Computed values

Within mBEEF, a B(Ge) center in Ag2GeSeTe2 [Cm, no. 8] (1 in every 6 substituted) (remark: doubtful: it includes the strain energy of another functional's geometry) is found to have a substitution energy of 1.19 eV.
Within r²SCAN+rVV10+SOC, I substituting for Se (site 2 of 3) in HfSn3S5Se3 [Cm] (1 in 6) (remark: doubtful: it includes the strain energy of another functional's geometry) is found to have a substitution energy of -0.02 eV.